First-principles data

At the optPBE-vdW level, Ni3CoSn3 (space group Cm) shows a density of states within about 0.2 eV of the Fermi level of 0.806 states/eV per atom, a spin polarisation near the Fermi level of -31.82 % and a largest spin moment on one atom of 1.148 μB.
According to rSCAN, cubic sulfur (S) (space group #221) (under an applied pressure of 1.5 GPa) has a density of states within about 0.2 eV of the Fermi level of 0.435 states/eV per atom.